Computed values

Calculations on the (100) surface of cubic barium tin oxide in Pm-3m (against: water) with band alignment (HSE06, as a correction to r2SCAN+rVV10) (remark: from the mean of two faces 2.0 eV apart) yield a HSE06 driving force for photocatalytic H₂ evolution at pH 7 of 0.99 eV, a HSE06 driving force for water oxidation at pH 7 of 0.42 eV and a lower of the HER and OER driving forces at pH 7 for the most stable facet (HSE06) of 0.42 eV.